HISS run on a regular Si-Si bond with added NH near the interface of Si4O5N2 on Si(001), 0.1 Å into the amorphous Si4O5N2 from interface 2 (remark: one site in one model; a metastable level in HSE06; a lower structure may be missing; the same calculation in HSE06 missed its lab check) finished: Fermi energy relative to the Si VBM at which charge states +2 and +1 are equally stable = 0.38 eV
DFT (r2SCAN) run on oxygen vacancy near the SiO₂/Si(001) interface, 0.3 Å from interface 1 on the Si side (remark: one site in one model; one charge is only metastable; the same calculation in HSE06 missed its lab check) finished: Fermi energy relative to the Si VBM at which charge states +1 and 0 are equally stable = -2.95 eV